r²SCAN+rVV10 run on hydroxylated m-HfO2(-111) slab with 2.3 singly coordinated and 2.3 bridge-bonded OH groups per nm² of surface, surface Hf atom (bonded to 6 O, and to S of the adsorbate; 1.8 Å below the adsorbate-free surface's top heavy atom) beside intact adsorbed H2S, adsorbed at an areal density of 0.76/nm² finished: length of the shortest hafnium–oxygen bond = 2.04 Å, largest bond length d(Hf–O) = 2.24 Å, interatomic distance of the Hf-S bond (substrate to adsorbate) = 2.82 Å